We ran Boltzmann equation in r2SCAN+rVV10 on Bi4CdSe7 (P-3m1) and found that its share of the lattice thermal conductivity that is tunnelling between modes at 300 K by the Boltzmann equation in r2SCAN is 14.34 %, its mean width of the phonons, as a share of their frequency, at 300 K by the Boltzmann equation in r2SCAN is 4.12 % and its mean lattice thermal conductivity at 300 K by the Boltzmann equation in r2SCAN is 1.49 W/(m K). We ran Boltzmann equation in r2SCAN+rVV10 on trigonal In2 Mg2 S4 Se1 (P3̄m1) and found that its share of the lattice thermal conductivity that is tunnelling between modes at 300 K by the Boltzmann equation in r2SCAN is 2.47 %, its ratio of the lattice thermal conductivity in r2SCAN with dispersion forces at 300 K in the best direction to that in the worst is 5.67, its lattice thermal conductivity in its worst direction at 300 K by the Boltzmann equation in r2SCAN is 1.59 W/(m K), its mean width of the phonons, as a share of their frequency, in r2SCAN with dispersion forces at 300 K is 2.3 % and its mean lattice thermal conductivity at 300 K by the Boltzmann equation in r2SCAN is 6.55 W/(m K). When tetragonal As2 Cu1 Ga3 Te2 (P4̄m2) is calculated with Boltzmann equation in r2SCAN+rVV10, the share of the lattice thermal conductivity that is tunnelling between modes at 300 K by the Boltzmann equation in r2SCAN is 0.48 %, the ratio of the best direction's lattice thermal conductivity to the worst's at 300 K by the Boltzmann equation in r2SCAN is 1.58, the lattice thermal conductivity in its worst direction at 300 K by the Boltzmann equation in r2SCAN is 9.88 W/(m K), the mean width of the phonons, as a share of their frequency, at 300 K by the Boltzmann equation in r2SCAN is 0.69 % and the mean lattice thermal conductivity in r2SCAN with dispersion forces at 300 K is 13.74 W/(m K). We ran Boltzmann equation in r2SCAN+rVV10 on Cu2CdSiTe2Se2 (Fmm2) and found that its share of the lattice thermal conductivity that is tunnelling between modes at 300 K by the Boltzmann equation in r2SCAN is 3.27 %, its ratio of the lattice thermal conductivity in r2SCAN with dispersion forces at 300 K in the best direction to that in the worst is 1.23, its lattice thermal conductivity in r2SCAN with dispersion forces at 300 K in the worst direction is 2.79 W/(m K), its mean width of the phonons, as a share of their frequency, in r2SCAN with dispersion forces at 300 K is 2.8 % and its mean lattice thermal conductivity at 300 K by the Boltzmann equation in r2SCAN is 3.19 W/(m K). We ran Boltzmann equation in r2SCAN+rVV10 on ottemannite Sn₂S₃ and found that its share of the lattice thermal conductivity that is tunnelling between modes at 300 K by the Boltzmann equation in r2SCAN is 7.77 %, its ratio of the best direction's lattice thermal conductivity to the worst's at 300 K by the Boltzmann equation in r2SCAN is 5.83, its lattice thermal conductivity in its worst direction at 300 K by the Boltzmann equation in r2SCAN is 0.77 W/(m K), its mean width of the phonons, as a share of their frequency, at 300 K by the Boltzmann equation in r2SCAN is 2.36 % and its mean lattice thermal conductivity at 300 K by the Boltzmann equation in r2SCAN is 2.09 W/(m K). We ran Boltzmann equation in r2SCAN on rhombohedral Lu1 O2 Rb1 (R3̄m) and found that its share of the lattice thermal conductivity that is tunnelling between modes at 300 K by the Boltzmann equation in r2SCAN is 1.55 %, its ratio of the best direction's lattice thermal conductivity to the worst's at 300 K by the Boltzmann equation in r2SCAN is 2.23, its lattice thermal conductivity in its worst direction at 300 K by the Boltzmann equation in r2SCAN is 5.09 W/(m K), its mean width of the phonons, as a share of their frequency, at 300 K by the Boltzmann equation in r2SCAN is 1.78 % and its mean lattice thermal conductivity in r2SCAN at 300 K is 9.3 W/(m K). We ran Boltzmann equation in r2SCAN on hexagonal N3 Sn1 Y4 (P6₃/mmc) and found that its share of the lattice thermal conductivity that is tunnelling between modes at 300 K by the Boltzmann equation in r2SCAN is 2.54 % and its mean width of the phonons, as a share of their frequency, in r2SCAN at 300 K is 1.2 %. When trigonal Cd1 Mg2 O3 (P3̄m1) is calculated with Boltzmann equation in r2SCAN, the share of the lattice thermal conductivity that is tunnelling between modes at 300 K by the Boltzmann equation in r2SCAN is 3.72 %, the ratio of the best direction's lattice thermal conductivity to the worst's at 300 K by the Boltzmann equation in r2SCAN is 1.46, the lattice thermal conductivity in its worst direction at 300 K by the Boltzmann equation in r2SCAN is 8.01 W/(m K), the mean width of the phonons, as a share of their frequency, at 300 K by the Boltzmann equation in r2SCAN is 1.87 % and the mean lattice thermal conductivity at 300 K by the Boltzmann equation in r2SCAN is 10.45 W/(m K). When rhombohedral B6 Cd1 O18 Sr6 Zr1 (R3̄) is calculated with Boltzmann equation in r2SCAN, the share of the lattice thermal conductivity that is tunnelling between modes at 300 K by the Boltzmann equation in r2SCAN is 31.90 %, the ratio of the best direction's lattice thermal conductivity to the worst's at 300 K by the Boltzmann equation in r2SCAN is 1.17, the lattice thermal conductivity in r2SCAN at 300 K in the worst direction is 1.38 W/(m K), the mean width of the phonons, as a share of their frequency, at 300 K by the Boltzmann equation in r2SCAN is 4.11 % and the mean lattice thermal conductivity at 300 K by the Boltzmann equation in r2SCAN is 1.46 W/(m K). We ran Boltzmann equation in r2SCAN on rhombohedral Be1 S4 Zn3 (R3m) and found that its share of the lattice thermal conductivity that is tunnelling between modes at 300 K by the Boltzmann equation in r2SCAN is 1.82 %, its ratio of the best direction's lattice thermal conductivity to the worst's at 300 K by the Boltzmann equation in r2SCAN is 1.15, its lattice thermal conductivity in its worst direction at 300 K by the Boltzmann equation in r2SCAN is 16.82 W/(m K), its mean width of the phonons, as a share of their frequency, at 300 K by the Boltzmann equation in r2SCAN is 1.16 % and its mean lattice thermal conductivity in r2SCAN at 300 K is 18.5 W/(m K). When tetragonal Cu2 Mg1 Si1 Te4 (I4̄2m) is calculated with Boltzmann equation in r2SCAN+rVV10, the share of the lattice thermal conductivity that is tunnelling between modes at 300 K by the Boltzmann equation in r2SCAN is 1.12 %, the ratio of the best direction's lattice thermal conductivity to the worst's at 300 K by the Boltzmann equation in r2SCAN is 1.26, the lattice thermal conductivity in its worst direction at 300 K by the Boltzmann equation in r2SCAN is 5.19 W/(m K), the mean width of the phonons, as a share of their frequency, at 300 K by the Boltzmann equation in r2SCAN is 1.28 % and the mean lattice thermal conductivity at 300 K by the Boltzmann equation in r2SCAN is 6.07 W/(m K). We ran Boltzmann equation in r2SCAN on melilite-type Ba₂ZnGe₂O₇ and found that its share of the lattice thermal conductivity that is tunnelling between modes at 300 K by the Boltzmann equation in r2SCAN is 13.85 %, its ratio of the best direction's lattice thermal conductivity to the worst's at 300 K by the Boltzmann equation in r2SCAN is 1.25, its lattice thermal conductivity in its worst direction at 300 K by the Boltzmann equation in r2SCAN is 1.98 W/(m K), its mean width of the phonons, as a share of their frequency, at 300 K by the Boltzmann equation in r2SCAN is 3.11 % and its mean lattice thermal conductivity at 300 K by the Boltzmann equation in r2SCAN is 2.30 W/(m K).